Calculated properties

When LaIrIn2(001) (space group No. 63) (film 12.2 angstroms in thickness) is calculated with r²SCAN+SOC (remark: doubtful: it includes the strain energy of another functional's geometry), the surface energy is 1.1 J/m2.
When Co2Ni3Al2(110) (space group No. 12) (film 9.8 angstroms in thickness) is calculated with hybrid DFT (HSE06) (remark: doubtful: it includes the strain energy of another functional's geometry), the surface energy is 2.1 J/m2.
When Rh3CuZn2(010) (space group No. 65) (film 18.9 angstroms in thickness) is calculated with DFT (PBEsol), the surface energy is 2.0 J/m2.
We ran DFT (PBEsol) on Ru3Ir(11-20) (space group No. 187) (film 6.7 angstroms in thickness) and found that its surface energy is 3.8 J/m2.
We ran HISS+SOC on BaPtZnIn(11-20) (space group No. 160) (film 6.7 angstroms in thickness) (remark: doubtful: it includes the strain energy of another functional's geometry) and found that its surface energy is 0.7 J/m2.
When the (010) surface of Sr4Cu2Al3 (space group C2/m) (4.0 Å film) is calculated with optPBE-vdW (remark: doubtful: it includes the strain energy of another functional's geometry), the surface energy is 0.7 J/m2.
When Mg3RuPd2Sn3(10-10) (space group No. 189) (film 6.6 angstroms in thickness) is calculated with PET-MAD-S 1.6 (machine-learned potential), the surface energy is 1.2 J/m2.
When Zr4NiP(101) (space group No. 124) (film 8.1 angstroms in thickness) is calculated with SevenNet-l3i5 (machine-learned potential), the surface energy is 1.3 J/m2.